First-principles data

Experimentally, PbZrO3 (Pm-3m) has a density of 7.9826 g/cm³ (cubic perovskite, 520 K, X-ray density from lattice constant). When cubic perovskite PZO is calculated with DFT-PBE (remark: doubtful), the theoretical density is 7.846 g/cm³. We ran DFT-r2SCAN on bismuth scandate (BiScO3) in R3m and found that its theoretical density is 6.794 g/cm³, its average nearest-neighbor distance ⟨dNN⟩ is 2.057 angstrom, its cell parameter a is 5.857 angstrom, its c-axis lattice parameter is 7.450 angstrom and its ⟨dNN⟩ (Sc site, 6-fold coordination) is 2.125 angstrom. When In5GaP6 in P31m is calculated with DFT-r2SCAN, the theoretical density is 4.638 g/cm³, the average nearest-neighbor distance ⟨dNN⟩ is 2.475 angstrom, the cell parameter a is 7.124 angstrom, the c-axis lattice parameter is 6.758 angstrom and the ⟨dNN⟩ (P site, 4-fold coordination) is 2.526 angstrom. We ran PBE+D3(BJ) on HfPtSSe3 in P3m1 and found that its theoretical density is 8.087 g/cm³, its average nearest-neighbor distance ⟨dNN⟩ is 2.548 angstrom, its cell parameter a is 3.690 angstrom, its c-axis lattice parameter is 11.19 angstrom and its ⟨dNN⟩ (Hf site, 6-fold coordination) is 2.610 angstrom. Experimentally, SiSe2 (Ibam) has a density of 3.65 g/cm³. We ran DFT-PBE on SiSe2 in I-42d and found that its theoretical density is 3.744 g/cm³, its average nearest-neighbor distance ⟨dNN⟩ is 2.312 angstrom, its cell parameter a is 5.986 angstrom, its c-axis lattice parameter is 9.210 angstrom and its ⟨dNN⟩ (Se site, 2-fold coordination) is 2.312 angstrom. When In2B2N3As in Pmm2 is calculated with DFT-PBE, the theoretical density is 5.456 g/cm³, the average nearest-neighbor distance ⟨dNN⟩ is 1.865 angstrom, the cell parameter a is 2.758 angstrom, the cell length b is 3.093 angstrom, the c-axis lattice parameter is 13.14 angstrom and the average distance from the In site to its first coordination shell is 2.171 angstrom. When ScCu2 in I4/mmm is calculated with DFT-r2SCAN, the theoretical density is 6.390 g/cm³, the average nearest-neighbor distance ⟨dNN⟩ is 2.658 angstrom, the cell parameter a is 3.273 angstrom, the c-axis lattice parameter is 8.347 angstrom and the ⟨dNN⟩ (Sc site, 14-fold coordination) is 2.887 angstrom. We ran DFT-PBE on Li3Ge2 in P4/mbm and found that its theoretical density is 3.284 g/cm³, its average nearest-neighbor distance ⟨dNN⟩ is 2.640 angstrom, its cell parameter a is 7.434 angstrom, its c-axis lattice parameter is 3.039 angstrom and its average distance from the Li site to its first coordination shell is 2.997 angstrom. When Sn2SbNbO6 in Amm2 is calculated with DFT-PBEsol, the theoretical density is 5.566 g/cm³, the average nearest-neighbor distance ⟨dNN⟩ is 2.015 angstrom, the cell parameter a is 6.330 angstrom, the cell length b is 3.776 angstrom, the c-axis lattice parameter is 13.68 angstrom and the ⟨dNN⟩ (Sn site, 5-fold coordination) is 2.405 angstrom. When NbOTe in Cmmm is calculated with DFT-PBE, the theoretical density is 6.930 g/cm³, the average nearest-neighbor distance ⟨dNN⟩ is 2.320 angstrom, the cell parameter a is 6.790 angstrom, the cell length b is 10.11 angstrom, the c-axis lattice parameter is 3.303 angstrom and the average distance from the Nb site to its first coordination shell is 2.097 angstrom. We ran DFT-PBEsol on GeSc2Se2Te2 in Imm2 and found that its theoretical density is 5.392 g/cm³, its average nearest-neighbor distance ⟨dNN⟩ is 2.695 angstrom, its cell parameter a is 5.597 angstrom, its cell length b is 5.692 angstrom and its c-axis lattice parameter is 11.13 angstrom. When Sc2Fe2N3Cl3 in P-6m2 is calculated with DFT-PBE (remark: not the ground state), the theoretical density is 3.645 g/cm³, the average nearest-neighbor distance ⟨dNN⟩ is 2.179 angstrom, the cell parameter a is 3.563 angstrom, the c-axis lattice parameter is 14.50 angstrom and the average distance from the Fe site to its first coordination shell is 2.031 angstrom. When Cs2CdSeSO6 in R-3m (R-3m order with 100% unlike pairs) is calculated with DFT-r2SCAN, the theoretical density is 4.827 g/cm³, the average nearest-neighbor distance ⟨dNN⟩ is 1.966 angstrom, the cell parameter a is 5.762 angstrom and the c-axis lattice parameter is 42.01 angstrom. When Hf2SnS6 in P-3m1 is calculated with PBE+D3(BJ), the theoretical density is 5.638 g/cm³, the average nearest-neighbor distance ⟨dNN⟩ is 2.550 angstrom, the cell parameter a is 3.620 angstrom, the c-axis lattice parameter is 17.34 angstrom and the ⟨dNN⟩ (Sn site, 6-fold coordination) is 2.569 angstrom. When BaHfNCl in R3m is calculated with DFT-PBE, the theoretical density is 7.419 g/cm³, the average nearest-neighbor distance ⟨dNN⟩ is 2.528 angstrom, the cell parameter a is 3.584 angstrom, the c-axis lattice parameter is 22.05 angstrom and the ⟨dNN⟩ (N site, 3-fold coordination) is 2.164 angstrom. When MgSc2SnO6 in Imm2 is calculated with DFT-r2SCAN, the theoretical density is 4.550 g/cm³, the average nearest-neighbor distance ⟨dNN⟩ is 2.018 angstrom, the cell parameter a is 5.640 angstrom, the cell length b is 8.260 angstrom, the c-axis lattice parameter is 5.153 angstrom and the average distance from the Sn site to its first coordination shell is 1.949 angstrom. We ran DFT-r2SCAN on Zr3TiO6S2 in Pm and found that its theoretical density is 4.619 g/cm³, its average nearest-neighbor distance ⟨dNN⟩ is 2.088 angstrom, its cell parameter a is 5.648 angstrom, its cell length b is 3.491 angstrom, its c-axis lattice parameter is 8.783 angstrom and its lattice parameter β (conventional cell) is 90.63 degrees. When Bi2CdS4 in I-42d (at 8 GPa) is calculated with DFT-PBE, the theoretical density is 7.650 g/cm³, the average nearest-neighbor distance ⟨dNN⟩ is 2.667 angstrom, the minimum distance from Cd to its nearest neighbors is 2.636 angstrom, the maximum first-shell Cd–neighbour separation r_max is 2.636 angstrom and the volume change is -24.44 %. We ran DFT-PBEsol on Eu2InAl3 in R-3m and found that its theoretical density is 6.241 g/cm³, its average nearest-neighbor distance ⟨dNN⟩ is 3.016 angstrom, its cell parameter a is 5.687 angstrom, its c-axis lattice parameter is 14.24 angstrom and its ⟨dNN⟩ (In site, 6-fold coordination) is 2.886 angstrom. When Cu2PtNi in R3m is calculated with DFT-PBEsol, the theoretical density is 12.87 g/cm³, the average nearest-neighbor distance ⟨dNN⟩ is 2.512 angstrom, the cell parameter a is 2.619 angstrom, the c-axis lattice parameter is 24.81 angstrom and the ⟨dNN⟩ (Cu site, 12-fold coordination) is 2.575 angstrom. When Mg4GeSiO8 in I-4 is calculated with DFT-PBEsol, the theoretical density is 3.328 g/cm³, the average nearest-neighbor distance ⟨dNN⟩ is 1.780 angstrom, the cell parameter a is 7.031 angstrom, the c-axis lattice parameter is 6.579 angstrom and the ⟨dNN⟩ (Mg site, 4-fold coordination) is 1.987 angstrom. When SrTiNi2P2 in R3m is calculated with DFT-PBEsol, the theoretical density is 5.202 g/cm³, the average nearest-neighbor distance ⟨dNN⟩ is 2.369 angstrom, the cell parameter a is 3.887 angstrom, the c-axis lattice parameter is 23.04 angstrom and the average distance from the P site to its first coordination shell is 2.342 angstrom. Measurements on KCaF3 (Pnma) find a density of 2.67 g/cm³ (single crystal, laser host, lightly Yb-doped). When potassium calcium fluoride fluoroperovskite in Pm-3m is calculated with DFT-r2SCAN, the theoretical density is 2.608 g/cm³, the average nearest-neighbor distance ⟨dNN⟩ is 2.396 angstrom, the cell parameter a is 4.426 angstrom and the ⟨dNN⟩ (K site, 12-fold coordination) is 3.130 angstrom. Experimentally, CsCrCl3 (P63/mmc) has a = 7.249, c = 6.228 Å (hexagonal, CsNiCl3 type). When cesium chromium trichloride (CsCrCl3) in P63/mmc is calculated with DFT-PBEsol, the theoretical density is 3.650 g/cm³, the average nearest-neighbor distance ⟨dNN⟩ is 2.685 angstrom, the cell parameter a is 7.124 angstrom, the c-axis lattice parameter is 6.030 angstrom and the ⟨dNN⟩ (Cr site, 6-fold coordination) is 2.465 angstrom.